A surface Hf atom (bonded to 6 O, and to O of the adsorbate; 1.1 Å below the adsorbate-free surface's top heavy atom) beside intact adsorbed hexafluoroacetylacetone (enol) on bare monoclinic HfO2(001) (coverage 0.95 per nm²) was studied in PBEsol ΔSCF on r2SCAN+rVV10 geometries (remark: its lab check passed, but had no case like this; the surface is metastable, as it has a lower form; at best metastable, as a reacted form is lower; a bond of the surface opens; less sure for a transition metal in a compound), where its core-level Hf 4f7/2 binding-energy shift (relative to the substrate's own line) equals 0.14 eV.